First-principles data

Q: What does DFT-LDA give for neutral antisite phosphorus on the iron sublattice (PFe) in filled skutterudite LaFe$_{4}$P$_{12}$ (cell size N$_{atoms}$ = 34) (remark: doubtful: the average over energy may be far from the value at the Fermi level itself, and can even change the other way)?
A: The density of states within about 0.4 eV of the Fermi energy is 0.144 states/eV per atom.